Simulation summary

Calculations on Sr$_{2}$HfS$_{4}$ (Pbam) with r²SCAN yield a total magnetic moment per atom of 0.0 μB per atom.
With r²SCAN, we obtain for LaIrGeSi2 (I4mm) a bulk modulus of 123 GPa.
With r²SCAN+rVV10, we obtain for PtTeCl$_{2}$ (P$\bar{1}$) a modulus of rigidity (G) of 15 GPa and a Young's modulus (Y) of 38 GPa.
With r²SCAN+U, we obtain for a (110)-oriented MgNiO$_{2}$ surface (P4/mmm) an ionisation energy of 5.1 eV.